First-principles data

## SrCoCuZn (R3m)
MACE-MPA-0 (machine-learned potential) results
remark: without LO-TO splitting
ω_max(Γ): 228 cm-1

## NdRh6Ge4 (No. 187)
SevenNet-0 (machine-learned potential) results
remark: without LO-TO splitting
ω_max(Γ): 229 cm-1